Simulation summary

compound  space group  method  result
Ti2PTe2  R-3m, #166  r²SCAN  r.m.s. velocity on the Fermi surface 4.75 10⁵ m/s; average in-plane plasma frequency (r2SCAN) 3.80 eV
MnPd2As  Fm-3m, #225  r²SCAN  r.m.s. velocity on the Fermi surface 6.30 10⁵ m/s; ω_p²(majority spin) − ω_p²(minority spin) 7.7 eV²
Zr2PtN  Cmcm  r²SCAN  r.m.s. velocity on the Fermi surface 3.79 10⁵ m/s; largest plasma frequency divided by the smallest 1.71
Ru2VGa  Cmcm, #63  r²SCAN  r.m.s. velocity on the Fermi surface 2.18 10⁵ m/s
Y3Ru  Pnma  r²SCAN  r.m.s. velocity on the Fermi surface 2.34 10⁵ m/s
parkerite-type Rh3Bi2S2  -  r²SCAN  r.m.s. velocity on the Fermi surface 3.95 10⁵ m/s; ratio of the second-smallest to the smallest plasma frequency 1.4
MnRuAs  P4/nmm, #129  r²SCAN  r.m.s. velocity on the Fermi surface 2.61 10⁵ m/s; ω_p²(majority spin) − ω_p²(minority spin) 0.0 eV²
CuRuO2  R-3m, #166  r²SCAN  r.m.s. velocity on the Fermi surface 3.24 10⁵ m/s; ratio of the second-smallest to the smallest plasma frequency 3.4
CaPd2As2  I4/mmm, #139  r²SCAN  r.m.s. velocity on the Fermi surface 7.14 10⁵ m/s
LaGaGe7  Amm2, #38  r²SCAN  r.m.s. velocity on the Fermi surface 4.63 10⁵ m/s; ratio of the second-smallest to the smallest plasma frequency 1.3
Ni5Al3  Cmmm  r²SCAN  r.m.s. velocity on the Fermi surface 3.90 10⁵ m/s
Zr2PTe2  P-3m1, #164  r²SCAN  r.m.s. velocity on the Fermi surface 6.00 10⁵ m/s; average in-plane plasma frequency (r2SCAN) 4.27 eV
Y5AlSn2  Cmcm, #63  r²SCAN  r.m.s. velocity on the Fermi surface 1.59 10⁵ m/s
TiTa2S6  P-31m, #162  r²SCAN  r.m.s. velocity on the Fermi surface 5.40 10⁵ m/s; average in-plane plasma frequency (r2SCAN) 4.79 eV
NbCoP2  Pnma, #62  r²SCAN  r.m.s. velocity on the Fermi surface 3.30 10⁵ m/s
TbCrC2  Pnma  r²SCAN  r.m.s. velocity on the Fermi surface 2.98 10⁵ m/s